Y₃ScAg₂ (space group P4/mmm), (1 0 1) slab, 13.6 Å thick film by PET-MAD-S 1.6 (machine-learned potential) => surface energy γ 1.23 J m-2
Ga₅P₂Sb₃ (space group R3m), (112̄0) slab, 4.1 Å thick film by PET-OMAD-S (machine-learned potential) => surface energy γ 0.47 J m-2
Sc₄Co (space group I4/m), (1 0 1) slab, 5.9 Å thick film by HSE (remark: doubtful: it includes the strain energy of another functional's geometry) => surface energy γ 1.24 J m-2
chalcopyrite ZnGeAs₂ (space group I4̄2d), boron substitutional on germanium, 1 of 8 replaced by TM (remark: doubtful: it includes the strain energy of another functional's geometry) => substitution energy 1.03 eV
Cs2CuAuCl2Br4 (space group I4/mmm) by HSE => lattice parameter a 7.756 Å, cell length c 11.24 Å, mass per unit volume 4.503 g/cm3, average nearest-neighbor distance 2.658 Å, closest atom–atom distance 2.140 Å
Pd₁₀CdGaAs₂ (space group Pmmm), silver substitutional on palladium (next to 2 As), with 10% silver by DFT-LDA (remark: doubtful: the average over energy may be far from the value at the Fermi level itself, and can even change the other way) => density of states within about 0.4 eV of the Fermi energy 0.234 states/eV per atom
MoGaO3 (space group C2/c) by GGA-PBEsol (remark: not the ground state) => lowest q = 0 optical phonon frequency ν_opt (minus sign if imaginary) 86.55 cm-1
ZrSnS₂Te₂ (space group Pm) by rVV10 => volume per atom 29.1 Å^3/atom
Ni₂In₃ (space group P3̄m1), manganese substitutional on indium (11-fold site), 1 of 18 replaced by r²SCAN => substitution energy 0.24 eV
Pt₂Cu₅Ge (space group Pbam), neutral antisite copper on the germanium sublattice, calculated in a cell of 32 atoms by r²SCAN => mean radial displacement of the defect's first coordination shell (positive outward) -0.020 Å, maximum displacement of a host atom from its unrelaxed position 0.069 Å
ZrNb₃C₃ (space group R3m), (112̄0) slab, 7.9 Å thick film by HISS => calculated electronic band gap 0.00 eV
HfMnO₄ (space group P2/c), neutral oxygen vacancy (next to 1 Hf and 2 Mn), calculated in a cell of 24 atoms by DD-r²SCANH (remark: not the ground state) => calculated widest gap in the density of states around E_F 1.952 eV, calculated energy of the lowest unoccupied state relative to the highest occupied state 1.952 eV, total spin magnetic moment of the cell 14 μB, largest on-site spin moment 3.338 μB
Ba₂Au₃CuAs₄ (space group C222), cadmium substitutional on gold (5-fold site), 1 of 9 replaced by OFR2 => density of states within about 0.4 eV of the Fermi energy 0.361 states/eV per atom
Pd₈Cd₃Ga (space group P1) by r²SCAN+D3(BJ) => ΔE_f -0.43 eV atom⁻¹
Co4PtAl5 (space group P4/mmm), (110) surface, 7.9 Å film by DFT-LDA (remark: doubtful: it includes the strain energy of another functional's geometry) => surface energy γ 2.55 J m-2
LaIn₂BiSe₄ (space group P2/m) by HSE => calculated widest gap in the density of states around E_F 0.390 eV, calculated energy of the lowest unoccupied state relative to the highest occupied state 0.390 eV
K5SrNa2Ag4As4 (space group P1), close pair by vdW-DF-C09 => largest on-site spin moment 0.000 μB
Zr₄WZn₃ (space group P4/mmm), (1 1 0) slab, 7.1 Å thick film by r²SCAN => calculated electronic band gap 0.00 eV
Sc₂FeSi₂ (space group C2/m) by r²SCAN => lattice parameter a 9.840 Å, cell parameter along the b axis 3.973 Å, cell length c 9.389 Å, mass per unit volume 4.165 g/cm3, average nearest-neighbor distance 2.460 Å, interaxial angle β in the conventional cell 118.7 degrees
Ti₂Mo₂Rh (space group I4/mmm), (1 1 0) slab, 8.8 Å thick film by r²SCAN+SOC (remark: doubtful: it includes the strain energy of another functional's geometry) => surface energy γ 2.54 J m-2
Ti₂NiAl₃ (space group P6₃/mmc) by PBEsol+DMFT => long-time d-shell moment in the paramagnet (maximum over sites) 0.423 μB, largest instantaneous d-electron local moment 1.681 μB, mass enhancement m*/m 1.336
FeNiZn₂ (space group P4/mmm), (1 1 0) slab, 7.4 Å thick film by DFT-LDA => density of states within about 0.2 eV of the Fermi energy 0.596 states/eV per atom, spin polarisation near the Fermi level -35.61 %, largest on-site spin moment 2.640 μB
Li₂Ga₂S₂TeSe (space group P1) by r²SCAN => energy of mixing ΔE_mix (reference states: LiGaSTe and LiGaSSe, both in space group Cc) 5.240 meV per atom
CaAl₄ (space group Fmmm) by GGA-PBEsol => density of states within about 0.4 eV of the Fermi energy 0.366 states/eV per atom, Voigt–Reuss–Hill shear modulus 12.56 GPa, polycrystalline Young's modulus (Hill) 35.18 GPa, ν_VRH 0.401, speed of sound (longitudinal, polycrystalline) 5.650 km s⁻¹, polycrystalline transverse sound velocity 2.300 km s⁻¹